We ran rev-vdW-DF2 + harmonic transition-state theory on outward diffusive transport of H at the mixed Al–Ni termination of NiAl(110) (1.4 H atoms/nm², from its most stable site 2.15 to 4.3 Å deep to that up to 2.15 Å deep, no tunneling) (remark: not checked against measurements) and found that its log₁₀ k (T = 200 °C, k in s⁻¹) is 8.4, its log₁₀ k (T = 300 °C, k in s⁻¹) is 9.2 and its log₁₀ k (T = 400 °C, k in s⁻¹) is 9.8.